DFT results

monoclinic gallium orthotantalate in No. 12 was studied in HSE06, where its magnetic moment equals 0.00 μB per atom.
monoclinic Tl₁₆Hg₇WTe₁₆ in No. 8 was studied in r2SCAN+rVV10, where its magnetic moment equals 0.00 μB per atom.